{"compound": "Hf0.5Zr0.5O2/SiO2 bilayer on (001) silicon", "system": "model's only Zr atom bonded to eight O in the amorphous Hf0.5Zr0.5O2 in a stack", "method": "PBEsol on HSE06 geometries", "remark": "atoms' shifts narrowly missed their lab check; one small model of the interface", "zirconium 3d core-level binding-energy shift (initial state) from the average over the amorphous Hf0.5Zr0.5O2 interior [eV]": 0.31}